{"compound": "clean (100) surface of TiN", "system": "Cl atom (in C2H6ClSi; bonded to Si, and to Ti of the surface) of reacted SiMe2Cl2 (split into C2H6ClSi (on Ti) and Cl (on Ti)), θ = 0.86 nm⁻²", "method": "PBEsol ΔSCF on r2SCAN+rVV10 geometries", "remark": "not checked against measurements; other products may be lower", "core-level Cl 2p3/2 binding-energy shift (relative to Cl bonded to Si in gaseous SiMe2Cl2, after adding the adsorbate-free surface's work function) [eV]": -3.44}
{"compound": "Ir(111), with a quarter layer of O in fcc hollows (2×2)", "system": "Cl atom (bonded to 3 Ir of the surface) of reacted SOCl2 (split into ClOS (on Ir and O) and Cl (on Ir)), coverage 0.98 per nm²", "method": "r2SCAN ΔSCF on r2SCAN+rVV10 geometries", "remark": "not checked against measurements; other products may be lower", "Cl 2p3/2 BE shift (after adding the work function of the surface without adsorbates, reference: Cl attached to S in SOCl2 vapor) [eV]": -2.34, "Cl 2p3/2 BE shift, initial-state part (adsorbate-free surface WF added, reference: Cl bonded to S in gas-phase SOCl2) [eV]": 0.93, "Cl 2p3/2 BE shift due to final-state effects, referenced to Cl bound to S in SOCl2 vapor (WF of the adsorbate-free surface added to the BE) [eV]": -3.27}